First-principles data

HfSnTe₄ (Cmc2₁) by rev-vdW-DF2 (remark: doubtful: the gap is so narrow that the bands may be crossed or inverted) -> computed lowest direct band-gap energy E_dir 0.094 eV
PbZn₄S₃Te₂ (I4/mmm) by HSE06 -> density of electronic states g(E) within roughly 0.2 eV on either side of the Fermi level 0.106 states/eV per atom